Simulation summary

When CrB-type NiPr is calculated with DFT (r2SCAN), the ε2^inter(0.5 eV) is 42, the ε2^inter(0.75 eV) is 31, the ε2^inter(1 eV) is 29, the ε2^inter(1.25 eV) is 25, the ε2^inter(1.5 eV) is 28 and the ε2^inter(2 eV) is 24.